Calculations on ordered Sn0.25Si0.75 [P3m1, No. 156] with PBEsol yield a volume per atom of 23.2 Å³ per atom.
Calculations on Sc2SeS [P63/mmc] with r2SCAN+rVV10 yield a volume per atom of 18.8 Å³ per atom.